Hf2ZrTiO8 (Pm), +1.5% biaxial strain in the (001) plane; PBEsol; energy relative to the unstrained structure: 2.514 meV/atom; average in-plane stress (tensile positive): 2.609 GPa
ZrSSe (P-3m1); PBE+D3(BJ); cell length a: 3.682 Å; lattice constant c: 11.77 Å; mass density: 4.860 g/cm^3; ⟨dNN⟩: 2.621 Å
cubic TiAl3; WC; atomic volume: 15.5 Å3/atom
PtNiSi2 (Pmn21); PBEsol; DOS near EF (about ±0.2 eV): 0.253 states/eV per atom
SiC (P-6m2); PBEsol; ΔEf: 0.96 eV per atom [measured: SiC (3C, F-43m): formation enthalpy -66.9 kJ/mol (300 K)]
SnSi5C2Ge4 (Cm), +0.8% uniaxial strain along [100]; PBEsol; DOS near EF (about ±0.4 eV): 0.075 states/eV per atom
Ag3GaO3 (R32); PBEsol; atomic volume: 14.4 Å3/atom
Ga2AlAs3 (Imm2), +1.6% uniaxial strain along [010]; PBE; cell length a: 4.065 Å; b-axis length: 12.38 Å; lattice constant c: 5.696 Å; mass density: 4.533 g/cm^3; ⟨dNN⟩: 2.488 Å; shortest Ga–X distance (X in the first shell): 2.491 Å